Calculated properties

formula	symmetry	theory	result
LaCu₂Ga₂	No. 129	r2SCAN	imaginary part of the interband dielectric function at 3 eV 8.0; imaginary part of the interband dielectric function at 5 eV 8.3
Mg₃Ga₄Al₄	No. 71	r2SCAN	imaginary part of the interband dielectric function at 0.5 eV 91; imaginary part of the interband dielectric function at 0.75 eV 86; imaginary part of the interband dielectric function at 1 eV 64; imaginary part of the interband dielectric function at 1.25 eV 53; imaginary part of the interband dielectric function at 1.5 eV 43; imaginary part of the interband dielectric function at 2 eV 32
ScAgBi₂	No. 123	r2SCAN	imaginary part of the interband dielectric function at 3 eV 12; imaginary part of the interband dielectric function at 5 eV 8.1
Pd2CuZn8	P-1	r2SCAN	imaginary part of the interband dielectric function at 0.5 eV 82; imaginary part of the interband dielectric function at 0.75 eV 45; imaginary part of the interband dielectric function at 1 eV 30; imaginary part of the interband dielectric function at 1.25 eV 19; imaginary part of the interband dielectric function at 1.5 eV 12; imaginary part of the interband dielectric function at 2 eV 15
Ca₂PtSb	No. 11	r2SCAN+rVV10	imaginary part of the interband dielectric function at 0.5 eV 15; imaginary part of the interband dielectric function at 0.75 eV 7.7; imaginary part of the interband dielectric function at 1 eV 8.5; imaginary part of the interband dielectric function at 1.25 eV 9.4; imaginary part of the interband dielectric function at 1.5 eV 11; imaginary part of the interband dielectric function at 2 eV 18
HfTiV4	F-43m	r2SCAN	imaginary part of the interband dielectric function at 0.5 eV 91; imaginary part of the interband dielectric function at 0.75 eV 48; imaginary part of the interband dielectric function at 1 eV 39; imaginary part of the interband dielectric function at 1.25 eV 35; imaginary part of the interband dielectric function at 1.5 eV 32; imaginary part of the interband dielectric function at 2 eV 33
Sr₂CuAl	No. 38	r2SCAN	imaginary part of the interband dielectric function at 0.5 eV 52; imaginary part of the interband dielectric function at 0.75 eV 28; imaginary part of the interband dielectric function at 1 eV 18; imaginary part of the interband dielectric function at 1.25 eV 16; imaginary part of the interband dielectric function at 1.5 eV 18; imaginary part of the interband dielectric function at 2 eV 6.6
KCo2As2	I4/mmm	r2SCAN	imaginary part of the interband dielectric function at 0.5 eV 9.7; imaginary part of the interband dielectric function at 0.75 eV 10; imaginary part of the interband dielectric function at 1 eV 10; imaginary part of the interband dielectric function at 1.25 eV 10; imaginary part of the interband dielectric function at 1.5 eV 17; imaginary part of the interband dielectric function at 2 eV 14